First-principles data

1. CrNbCN(11-20) surface [R3m, no. 160], 6.1 Å film: HSE12s calculated bandgap 0.00 eV
2. LaAu5 [P6/mmm, no. 191], Ba-for-La substitution, 1 in 6: r2SCAN+SOC N(E) within ~0.4 eV of EF 0.476 states/eV per atom
3. NbIr, slab cut parallel to the (101) plane, about 9 Å thick, with Mn for the outermost Nb: HSE06 calculated bandgap 0.00 eV
4. SiS2, (010) film, about 12 Å thick: WC CBM depth below vacuum 4.07 eV
5. NbVW2 [F-43m], neutral V vacancy, 32-atom cell, from the pure elements: TM (remark: doubtful: it includes the strain energy of another functional's geometry) ΔEf 3.65 eV
6. GaAlNSb [Cc, no. 9], As-for-N substitution, 1 in 8: MACE-MPA-0+D3(BJ) (machine-learned potential) energy of substitution 0.68 eV
7. Zn4S3Se [Cm, no. 8], I-for-S substitution (site 1 of 6), 1 in 12: r2SCAN (remark: doubtful: the cell, or its vacuum, may be too small for this result) ⟨dNN⟩ (dopant site, 4-fold coordination) 2.897 Å
8. Ca2IrPdZn(100) surface [Imm2, no. 44], 8.3 Å film: optB88-vdW (remark: doubtful: it includes the strain energy of another functional's geometry) surface energy γ 1.35 J/m^2